Calculations on Fe2YGeP [I4mm, No. 107] with r²SCAN yield a J_s of 0.74 T and a spin polarisation P(E_F) of -53 %. With r2SCAN+rVV10, we obtain for Pa2K2Te5 [Cmce, No. 64] a J_s of 0.076 T. Calculations on PbFe3C4O12 [C2, No. 5] with r2SCAN+U yield a J_s of 0.21 T. With r²SCAN, we obtain for Na2CuO4H4 [Pna21, No. 33] a J_s of 0.12 T.